r2SCAN+rVV10 predicts that I4/mmm In(101) on P6_3/mmc Co(0001) has an ideal work of separation of 2.38 J/m², a shortest interfacial contact distance of 2.59 Å and a contact potential Vc of -1.07 eV. r2SCAN+rVV10 predicts that Fm-3m LaMg3(100) on P6/mmm NbB2(0001), fit 4 has an ideal work of separation of 3.19 J/m², a shortest interfacial contact distance of 2.43 Å and a contact potential Vc of -3.26 eV. r2SCAN+rVV10 gives Cmce BaB2Se6(001) on Fm-3m Mg2Ge(110) an ideal work of separation of 0.866 J/m², a shortest interfacial contact distance of 2.41 Å and a dipole-induced potential shift at the interface of 0.955 eV. r2SCAN+rVV10 predicts that I4/mmm Y2BiO2(101) on R-3m Al4C3(0001) (remark: this method failed a lab check: work of separation) has an ideal work of separation of 0.909 J/m². r2SCAN+rVV10 predicts that Fm-3m RbH(100) on I-42d CdSnP2(110), fit 3 has an ideal work of separation of 0.511 J/m², a shortest interfacial contact distance of 1.77 Å and a dipole-induced potential shift at the interface of -1.86 eV. r2SCAN+rVV10 gives I41/amd Sn(100) on P6/mmm MgB2(10-11), fit 2 an ideal work of separation of 1.51 J/m², a shortest interfacial contact distance of 2.36 Å and a contact potential Vc of 0.420 eV. r2SCAN+rVV10 predicts that Pm-3m YPd3(110) on Pnma MoO3(100) (remark: this method failed a lab check: work of separation) has an ideal work of separation of 2.35 J/m². r2SCAN+rVV10 gives Pm-3m YPt3(100) on Fm-3m VN(100) an ideal work of separation of 2.65 J/m², a shortest interfacial contact distance of 2.12 Å and a contact potential Vc of 1.55 eV.